Calculations on a Ga atom (bonded to 4 O at 1.81 to 1.87 Å) in amorphous InGaZnO<sub>4</sub> with a low mass density of 5.24 g cm⁻³ (defect-free, melt-quenched sample 6) with LAK on r2SCAN geometries (remark: such values missed their lab check; a learned potential made the glass) yield a quadrupole coupling C_Q of ⁷¹Ga of -12.1 MHz.